DFT results

1. tetragonal NaZnAs in P4/nmm, #129, +2.25% biaxial strain in the (001) plane, other dimensions held: SevenNet-l3i5 (machine-learned potential) strain energy 5.428 meV/atom, average in-plane stress (tensile positive) 1.768 GPa
2. Li2Sb2O3Te3 in R3, -2% uniaxial strain along [0001]: PET-OMat-S (machine-learned potential) strain energy 1.826 meV/atom, σ (uniaxial, tension positive) -0.996 GPa
3. rhombohedral PtNi$_3$Al$_4$ in R3, #146, -0.5% uniaxial strain along [0001]: PBEsol strain energy 0.198 meV/atom, σ (uniaxial, tension positive) -0.978 GPa
4. HfO2 in P42/nmc, +3% biaxial strain in the (001) plane, other dimensions held: optB88-vdW strain energy 35.69 meV/atom, average in-plane stress (tensile positive) 15.89 GPa
5. rhombohedral W$_6$Mo in R$\bar{3}$, #148, +3% biaxial strain in the (0001) plane: MACE-MPA-0 (machine-learned potential) strain energy 43.57 meV/atom, average in-plane stress (tensile positive) 13.84 GPa
6. rhombohedral ordered Ge$_{1.5}$Si$_{1.5}$N$_4$ in R3, #146, -3.6% biaxial strain in the (0001) plane, other dimensions held: PBE (remark: doubtful) strain energy 51.64 meV/atom
7. monoclinic HfTi$_2$IrSi$_4$ in Pm, #6, -3% biaxial strain in the (001) plane: MACE-MPA-0 (machine-learned potential) strain energy 14.97 meV/atom, average in-plane stress (tensile positive) -5.219 GPa
8. monoclinic Sn$_2$Ge$_3$Si$_7$ in Cm, #8, +3% uniaxial strain along [001]: GFN1-xTB (tight binding) strain energy 7.739 meV/atom, σ (uniaxial, tension positive) 3.347 GPa